Simulation summary

Calculations on Zn<sub>4</sub>Sn<sub>4</sub>S<sub>7</sub>Se (space group P3m1) (on the lattice of Pb4Zn4S7Se) with rev-vdW-DF2 yield a calculated VBM–CBM gap of 0.00 eV. Calculations on CoV<sub>8</sub> (space group I4/mmm) with PET-OMat-S (machine-learned potential) yield a mean atomic volume of 13.0 Å³ per atom. With EV93, we obtain for TaRbP<sub>2</sub>O<sub>8</sub> (space group C2/m) (+0.5% uniaxial strain along [001]) (remark: doubtful) a hole conductivity effective mass (directional harmonic mean) of 3.805 m_0. Calculations on Al<sub>2</sub>Rh<sub>4</sub>FeIn (space group P4/mmm) with optB88-vdW (remark: not the ground state) yield a density of states within about 0.2 eV of the Fermi energy of 0.582 states/eV per atom, a spin polarisation near the Fermi level of -63.82 % and a maximum site-projected spin moment of 3.093 μB.